Calculated properties

* NaIn₂Ga(221) surface (P4/mmm): r2SCAN+rVV10 work function φ 3.38 eV
* TiVTc₂(331) surface (Fm3̄m): r2SCAN work function φ 4.17 eV
* Cu(100) surface: r2SCAN+rVV10 work function φ 4.65 eV [expt.: work function = 4.5 eV (single crystal, (100) face)]
* LiCa₃Ga₃(201̄) surface (C2/m): r2SCAN work function φ 2.69 eV
* Sc2GaP (Cmcm), (111) surface: r2SCAN work function φ 3.98 eV
* Ti₂Mo₂C₃(311̄) surface (C2/m): r2SCAN work function φ 4.00 eV
* NdPd₂Sn₂(100) surface (P4/nmm): r2SCAN work function φ 4.17 eV
* Zr₂CS MAX phase(101̄0) surface (P6₃/mmc): PBEsol work function φ 3.50 eV